According to DFT (r2SCAN), Fr₂Na₃I₅ in C2/m has a lowest optical phonon at the zone centre (negative if imaginary) of 27.99 cm⁻¹.